Simulation summary

With r2SCAN meta-GGA, we obtain for chalcopyrite LiInTe2 (space group I-42d) a formation energy of -0.78 eV/atom.

With PET-MAD-S 1.6 (machine-learned potential), we obtain for Ga₃B₃As₄Sb₂ (space group P3m1, No. 156) ((0001)-plane biaxial strain: -1.2%) a strain energy per atom of 2.936 meV per atom and an average in-plane normal stress (+ tensile, − compressive) of -2.030 GPa.

With r2SCAN+SOC, we obtain for an isolated sheet of MoReS₄ a WF of 4.56 eV.

With r2SCAN meta-GGA, we obtain for InSbTe2 (space group P4/mmm) a mass density of 6.606 g/cc and a mean nearest-neighbour (NN) spacing of 3.120 Å.

Calculations on LaIrNbO6 (space group P-31c) with r2SCAN meta-GGA yield a formation energy of -2.47 eV/atom.

Calculations on TaNbO₅ (space group Pmc2₁, No. 26) with r2SCAN meta-GGA yield an atomic volume of 17.2 A^3/atom.

Experiment gives unstrained MnCo2Al (Fm-3m) a saturation moment per atom of 1 μB. Calculations on L21 MnCo₂Al ((001)-plane biaxial strain: -1.5%) with TASK yield a magnetic moment of 1.24 μ_B/atom.

With r2SCAN meta-GGA, we obtain for BaRu₂Ga₅ (space group Immm, No. 71) a mean nearest-neighbour (NN) spacing of 2.571 Å, a lattice parameter along the a axis of 4.297 Å, a lattice parameter b of 7.121 Å, a lattice parameter c of 10.97 Å and an average Ru-site bond length (7 nearest neighbors) of 2.505 Å.

Calculations on Na₂ZnSiS₄ (space group I4̄, No. 82) (pressure: 2 GPa) with r2SCAN meta-GGA yield a second-order elastic constant C44 of 24.65 GPa.

Calculations on FeRuPt4Ni4 (space group P4mm) (+1.5% biaxial strain in the (110) plane, other dimensions held) with HSE06 hybrid DFT yield a calculated band gap Eg of 0.00 eV.

Calculations on MgHgSi2P4 (space group I-4) with DFT-LDA yield a CBM effective mass of 0.27 m0.

Calculations on NiOF₃ (space group C2/m, No. 12) (uniaxial strain ∥ [010]: -0.8%) with r2SCAN meta-GGA yield a maximum local spin moment of 2.046 Bohr magnetons.

Calculations on HfTi4S10 (space group P-3m1) (-1.5% biaxial strain in the (0001) plane) with SCAN (remark: doubtful: the gap is so narrow that the bands may be crossed or inverted) yield a calculated band gap Eg of 0.13 eV.

With DFT-LDA, we obtain for Sc2W (space group I4/mmm) (on the lattice of U2W) a N(E) within ~0.2 eV of EF of 1.215 states/eV per atom and a mean magnitude of the group velocity on the Fermi surface of 2.599 10⁵ m/s.

With PET-OMAD-S (machine-learned potential), we obtain for Ba₂CaAs₂ (space group Ibam, No. 72) a compression modulus of 33 GPa.

With r2SCAN meta-GGA, we obtain for MgZn₃Se₄ (space group P4̄3m, No. 215) an atomic volume of 23.6 A^3/atom.

With SCAN, we obtain for L12 YPt3 (space group Pm-3m) a calculated band gap Eg of 0.00 eV.

Calculations on CsLiTeSe (space group P3m1, No. 156) with sX-LDA yield a CBM effective mass of 0.35 m0.

With SCAN+rVV10, we obtain for tin(II) oxide (space group Pca2₁, No. 29) (uniaxial strain ∥ [100]: +3%) a harmonic mean of the directional hole effective masses of 0.846 m0, a median optical transition energy E_med of 4.510 eV, a strain energy per atom of 1.821 meV per atom and a uniaxial stress (tension positive) of 1.437 GPa.

Calculations on InB₃N₂P₂ (space group Pmm2, No. 25) (ε_biax = +3% in the (010) plane, all other strains zero) with HSE06 hybrid DFT yield a calculated band gap Eg of 0.67 eV.

Calculations on ReCo₂Ge (space group Fm3̄m, No. 225) with DFT-LDA yield a magnetic moment of 0.42 μ_B/atom.

Calculations on Pb2MgSe3 (space group Immm) (+3% biaxial strain in the (001) plane, other dimensions held) with r2SCAN meta-GGA yield a harmonic mean of the directional hole effective masses of 0.238 m0, a strain energy per atom of 17.22 meV per atom and an average in-plane normal stress (+ tensile, − compressive) of 3.276 GPa.

With DFT (PBEsol), we obtain for Mg₅SSeTe₃ (space group R3m, No. 160) a calculated band gap Eg of 1.62 eV.

With DFT (PBEsol), we obtain for Sc₄Sn₃Ge (space group Pmm2, No. 25) (uniaxial strain ∥ [001]: -3%) a calculated band gap Eg of 0.00 eV.